Calculated properties

CdCo2F6 (space group P-31m), (10-10) facet, 17.9 Å thick film by DFT-r2SCAN (remark: doubtful: the cells may be in different spin or electronic states, so their differences needn't come from the stated change) → electron affinity (EA) 3.8 eV